formula & space group & system & theory & remark & result \\
\hline
methyl-terminated amorphous SiO2 with residual OH (2.8 Si-CH3 and 1.4 OH per nm²), a model of SiOCH & - & reaction O-H* + HBpin → O-B(pin)* + H2 (HBpin = pinacolborane), in-plane cell area 1.45 nm², pressure of the gas 10 Pa & transition-state theory on r²SCAN+rVV10 & this method missed its lab check on sticking probabilities; one patch of a glass that a learned potential made; the slab may have a lower form & log₁₀ of the net reaction rate per surface site (s⁻¹) at 150 °C, side reactions ignored -11.1; log₁₀ of the net reaction rate per surface site (s⁻¹) at 250 °C, side reactions ignored -9.2; log₁₀ of the net reaction rate per surface site (s⁻¹) at 350 °C, side reactions ignored -7.8; log₁₀ of the net reaction rate per surface site (s⁻¹) at 450 °C, side reactions ignored -6.8 \\
the aqueous cleavage of the Ti-N bond of Ti(OH)3-NH2 (a cluster model of the oxidised surface of a nitride of Ti) by H2O2 (keeping its O-O bond) & - & 3 further explicit waters, etchant at 1 mol/L, a path on which the metal first binds the new group & r²SCAN-D4/SMD//B3LYP-D4 & this method missed its lab check; the metal has fewer neighbors than in many solids, so may react far more easily than its film; the metal may hold too few waters; ωB97M-V's barriers on metals are below measured ones & Gibbs free energy barrier at 25 °C (largest rise from the reactants or any preceding minimum) 50.6 kJ mol⁻¹; per-bond log10 TST rate (rate in s⁻¹) for 1 M etchant at T = 25 °C 3.9 \\
Ru(0001), with a quarter layer of O in hcp hollows (2×2) & - & C atom (bonded to 3 H and In; one of 3 alike) of intact adsorbed InMe3, coverage 0.99 per nm² & r²SCAN+rVV10 & at best metastable, as a reacted form is lower & length of the shortest carbon–hydrogen bond 1.09 Å; maximum C–H bond length 1.11 Å; bonded C–In distance 2.22 Å; height relative to the topmost heavy atom of the surface before adsorption 1.8 Å \\
dimolybdenum nitride & I4_1/amd & vacancy-mediated Ni diffusion, substitutional on the Mo site, paired with V_Mo & r2SCAN & - & QTAIM charge of Ni in the ground-state configuration 0.31 e; m_Ni, lowest-energy state 0.0 μB; defect-induced volume change upon relaxation, lowest-energy state -5.2 Å3; shortest Ni-N distance in the lowest-energy state 1.96 Å \\
isolated Zn⁰–La⁰ atom pair & - & state: lowest found, energy reference: free atoms & scalar-relativistic CCSD(T) & not checked against measurements & interaction potential at an internuclear distance of 1.5 Å 23.71 eV; interaction potential at an internuclear distance of 1.6 Å 16.49 eV; interaction potential at an internuclear distance of 1.8 Å 8.238 eV; interaction potential at an internuclear distance of 2.4 Å 0.718 eV; interaction potential at an internuclear distance of 2.6 Å 0.178 eV \\
dissociative electron attachment to gas-phase CoI(CO) yielding Co(CO)⁻ + I & - & - & r²SCAN-D4//ωB97X-D3(BJ) & not checked against measurements & thermochemical onset at 0 K 2.47 eV \\
gaseous CrF5⁻ & - & triplet, anion of: chromium pentafluoride & ωB97X-D3(BJ) & - & ZPVE 0.310 eV; lowest harmonic vibrational wavenumber 142 1/cm; highest harmonic frequency ω_max 755 1/cm \\
pre-reactive complex for gas-phase ligand exchange between AlH(CH3)2 and BH3 to form AlH2(CH3) and BH2CH3 & - & S = 0 & ωB97X-D3(BJ) & - & Al-C bond length (bond that breaks during the reaction) 1.94 Å; Mayer bond index of the Al-C bond that the reaction cleaves 1.13; B-H bond length (bond that breaks during the reaction) 1.28 Å; Mayer bond index of the B-H bond that the reaction cleaves 0.55; Al–H distance (bond formed in the reaction) 1.77 Å; Al-H Mayer bond order (bond formed by the reaction) 0.41 \\